Computed values

## ordered Hf<sub>0.5</sub>Zr<sub>0.5</sub>O<sub>2</sub> in Pc, no. 7, N<sub>i</sub> center, polar orthorhombic phase, Hf and Zr in alternate (001) planes, charge 0, spin 1/2, about C1 symmetry, nucleus: Zr with 7 O at 2.02 to 2.25 Å and 1 N at 2.89 Å, 2.89 Å from the atom with the most spin
PBEsol on HSE06 geometries results
remark: the isotropic part is numerically unsure by about 3 MHz; the isotropic part lacks core polarization
⁹¹Zr isotropic hyperfine coupling constant: -6.79 MHz

## monoclinic ZrO<sub>2</sub> in P2<sub>1</sub>/c, no. 14, H<sub>i</sub>–F<sub>i</sub>, charge +1, spin 1/2, about C1 symmetry, nucleus: Zr with 7 O at 2.06 to 2.27 Å, 3.06 Å from the atom with the most spin
DFT-HSE06 results
remark: the isotropic part is numerically unsure by about 3 MHz; the isotropic part lacks core polarization
⁹¹Zr isotropic hyperfine coupling constant: 4.04 MHz